Computed values

Crystal, Symmetry, System, Method, Remark, Result
surface reaction Ir(CH2CHCH2)(CO)3_ads → Ir(CH2CHCH2)(CO)2_ads + CO_ads on Ir(111) with an O precoverage of 7.4 × 10¹⁴ atoms/cm², -, 1.61 nm² cell, harmonic transition-state theory on rev-vdW-DF2, "this method missed its lab check on clean surfaces' barriers; a ligand is bound by another atom than usual; an adsorbed state may be short-lived; may be too fast, as any rise to the separated fragments isn't counted", lg(k_fwd/s⁻¹) at 200 °C 12.3; lg(k_fwd/s⁻¹) at 300 °C 12.4; lg(k_fwd/s⁻¹) at 400 °C 12.5
amorphous InGaZnO_x (In/Ga/Zn molar ratio 5/1/3), -, "O atom (neighbours Ga at 1.85 Å (which has 4 O), In at 2.15 Å (6 O), In at 2.20 Å (5 O)), defect-free, quenched sample 5, 1 eV broadening, energy scale calibrated to ZnO's measured peak", r2SCAN with a full core hole, not checked against measurements; a learned potential made the glass, O K-edge σ_abs at peak 1 of 2 0.92 Mb; O K-edge XAS peak cross-section (peak 2 of 2) 0.95 Mb
diamond (C), -, "O–Be complex (O_C–Be_C), in its lowest form at each charge", HSE06 hybrid DFT, -, "ΔE_form at ε_vol = -1.5% (hydrostatic), q = -1, E_F at VBM 242 meV; ΔE_form at ε_vol = +1.5% (hydrostatic), q = -1, E_F at VBM -243 meV; change in defect formation energy at -2% biaxial strain in the (001) plane, most favorable orientation, charge state -1, Fermi level at the VBM 255 meV; change in defect formation energy at +2% biaxial strain in the (001) plane, most favorable orientation, charge state -1, Fermi level at the VBM -922 meV; change in defect formation energy at -1% strain under uniaxial stress along [110] for charge state -1, most favorable orientation, Fermi level at the VBM 9 meV; change in defect formation energy at +1% strain under uniaxial stress along [110] for charge state -1, most favorable orientation, Fermi level at the VBM -319 meV"
hydroxylated α-Al2O3(0001) surface with 15.3 bridging OH groups per nm², -, "band of the O-H stretch of hydrogen-bonded OH bonded to two Al (one mode per cell) at the reacting site before the step O-H* + Si(nPr)Cl3 → O-Si(nPr)Cl2* + HCl, 1.4 nm² cell", r2SCAN+rVV10, such values missed their lab check in r2SCAN+rVV10; rough for a hydrogen-bonded group, anharmonicity-corrected wavenumber (Morse model) 3376 cm^-1
a 5-layer stack of H-MoTe2 in AbA BcB CaC AbA CaC stacking, -, "sites lettered from the bottom, anions in capitals", r2SCAN+rVV10, not checked against measurements, conduction band edge at a fraction 0.60 of the path from Γ to K with respect to the vacuum level above the slab -4.010 eV; fraction of the CBM state localized on layer 1 from the bottom 29 %; fraction of the CBM state localized on layer 2 from the bottom 40 %; fraction of the CBM state localized on layer 3 from the bottom 22 %; fraction of the CBM state localized on layer 4 from the bottom 7 %; fraction of the CBM state localized on layer 5 from the bottom 2 %
zinc blende SiGe, -, "Zn substitutional on Si, an ordered alloy, charge 0, spin 1, about C3v symmetry, nucleus: Zn with 4 Ge at 2.37 to 2.46 Å, part of the defect, 2.46 Å from the atom with the most spin", PBEsol on HSE06 geometries, "probably depends on the cell's size; rough, as it's sensitive to the k-mesh", C_Q(⁶⁷Zn) -15.1 MHz
post-reactive complex in the gas-phase reaction of AlHF2 with H2 to give AlH2F and HF, -, singlet, r2SCAN-D4//ωB97X-D3(BJ), not checked against measurements, 298 K enthalpy referenced to the isolated reactants 126.4 kJ mol⁻¹
bulk CaF2, Fm-3m, etch reaction CaF2(s) + 2 HNMe2(g) → Ca(NMe2)2(g) + 2 HF(g), r2SCAN+rVV10, -, overall reaction energy per atom removed 7.96 eV
conversion of adsorbed H2O to adsorbed OH plus adsorbed hydrogen on Ru(0001) covered beforehand by 0.6 p-cymene per nm², -, "1.59 nm² cell, cymene: p-cymene", harmonic transition-state theory on optB88-vdW//rev-vdW-DF2, the same calculation in rev-vdW-DF2 missed its lab check on clean surfaces' barriers, "lg(k_fwd/s⁻¹) at 200 °C 7.3; lg(k_fwd/s⁻¹) at 300 °C 8.1; lg(k_fwd/s⁻¹) at 400 °C 8.8; log10 of the reverse rate constant in s⁻¹ at 300 °C, per site at unit coverages 4.2"
amorphous Si3N4 with 4.3 F and 4.3 NH per nm², -, "etch step (*N)2(*NH)SiF + HF(g) + HF(g) → (*N)(*NH)SiF2 + *NH + HF(g) (HF breaking the Si-N back bond (to *N), with a second HF as the proton's relay), at the Si that starts bonded to F at 1.59, N at 1.69, N at 1.80 and N at 1.84 Å, whose 1.80 Å bond breaks, 1.16 nm² cell", rev-vdW-DF2//r2SCAN+rVV10, "r2SCAN+rVV10 missed its lab check on barriers; its edge-sharing tetrahedra may be unusually reactive; one patch of a glass that a learned potential made; one site of one small amorphous model; the surface is metastable, as it has a lower form", "energy barrier from the adsorbed reactants to the transition state 1.26 eV; TS energy relative to isolated reactants 0.17 eV; backward activation energy E_a,b (adsorbed products as reference) 0.73 eV"
amorphous Ga-Zn-O with Ga:Zn = 1:1, -, "O atom (bonded to 2 Ga and 1 Zn; 2.64 Å from the defect) at an O vacancy (charge +2; the missing O was bonded to 2 Ga and 1 Zn; nearest metals Ga at 1.7 Å, Ga at 2.0 Å, Zn at 2.3 Å, Ga at 2.6 Å and Ga at 2.7 Å)", HSE06 on r2SCAN geometries, such values missed their lab check; a learned potential made the glass, ¹⁷O QCC (C_Q) 5.91 MHz
Mo, "Im-3m, cubic", "W-O pair (W on Mo's site and interstitial O), 108-site supercell, 2.05 Å apart, sharing 2 host neighbours, O beside 3 Mo", r2SCAN meta-GGA, -, relaxation volume change ΔV_rel on pairing 0.5 Å³; maximum host-atom displacement 0.33 Å; Bader charge on W 0.13 e; shortest W-Mo interatomic distance 2.69 Å; W off-site displacement 0.07 Å; Bader charge on O -1.26 e
an α-In2Se3-type monolayer of AlInSSe2 (Se-Al-S-In-Se from the bottom), -, "the polar form is the one with its fourfold metal below, uniform polarization reversal at fixed lattice", DFT-LDA, not checked against measurements, polarization switching barrier starting from the polar form 239.57 meV per 5-atom cell; back-switching barrier from the reversed form 74.86 meV per 5-atom cell
model 2 of the a-SiO2/a-InGaZnO4 interface with a nearby oxygen vacancy, -, 5.7 Å into the amorphous SiO2 from interface 2, TASK, one site in one model; shallow levels aren't counted; includes a wider rearrangement of the stack, lowest-formation-energy charge state across the whole amorphous InGaZnO4 band gap 2 e
Nb3Al intermetallic, "Pm-3n, cubic", "free-standing 1.09 nm thick (111) film, 15 atomic layers, both faces Al-terminated, 300 K, current along [10-1]", PBEsol on rescaled r2SCAN geometries, not checked against measurements, Sharvin conductance per unit width with E_F shifted by -0.2 eV 3.93 G₀/nm; Sharvin conductance per unit width with E_F shifted by -0.1 eV 3.68 G₀/nm; Sharvin conductance per unit width with E_F shifted by +0.1 eV 2.64 G₀/nm; Sharvin conductance per unit width with E_F shifted by +0.2 eV 2.52 G₀/nm
unbroken Al-Sn bond near the interface between amorphous Al2O3 and SnO(001), -, "0.7 Å into the SnO from interface 1, total charge 0, reaction: Al-Sn + HCl → Al-Cl + H-Sn", r2SCAN+rVV10, one path at one site in one model; not checked against measurements, "E_a (forward) 1.09 eV; E_a,rev 0.70 eV; reaction energy ΔE_r (E_FS − E_IS) 0.40 eV"